Calculated properties

Compound  Space group  Method  Result
Cs₅Sb₂Br₁₂  #12  r2SCAN+rVV10  mean net atomic charge of Cs from Bader analysis 0.86 e; mean net atomic charge of Sb from Bader analysis 1.47 e; mean net atomic charge of Br from Bader analysis -0.60 e
GaZn₃Y₂  #25  DFT (r2SCAN)  mean net atomic charge of Y from Bader analysis 1.63 e; mean net atomic charge of Zn from Bader analysis -0.76 e; mean net atomic charge of Ga from Bader analysis -0.98 e
Ni8In2Sb  C2/m  DFT (r2SCAN)  mean net atomic charge of Ni from Bader analysis -0.14 e; mean net atomic charge of In from Bader analysis 0.44 e; mean net atomic charge of Sb from Bader analysis 0.27 e
Nb₂BaN₄  #9  DFT (r2SCAN)  mean net atomic charge of Ba from Bader analysis 1.56 e; mean net atomic charge of Nb from Bader analysis 2.33 e; mean net atomic charge of N from Bader analysis -1.55 e
AlMnBa₂S₅  #36  r2SCAN+rVV10  mean net atomic charge of Ba from Bader analysis 1.48 e; mean net atomic charge of Mn from Bader analysis 1.34 e; mean net atomic charge of Al from Bader analysis 2.33 e; mean net atomic charge of S from Bader analysis -1.33 e
Hf₅Sc  #189  DFT (r2SCAN)  mean net atomic charge of Sc from Bader analysis 1.25 e; mean net atomic charge of Hf from Bader analysis -0.24 e
Al₉Co₂Ba  #191  DFT (r2SCAN)  mean net atomic charge of Ba from Bader analysis 1.17 e; mean net atomic charge of Co from Bader analysis -5.18 e; mean net atomic charge of Al from Bader analysis 1.02 e
Pt₃NbY₂Si₄  #115  DFT (r2SCAN)  mean net atomic charge of Y from Bader analysis 1.79 e; mean net atomic charge of Nb from Bader analysis 0.93 e; mean net atomic charge of Pt from Bader analysis -2.11 e; mean net atomic charge of Si from Bader analysis 0.46 e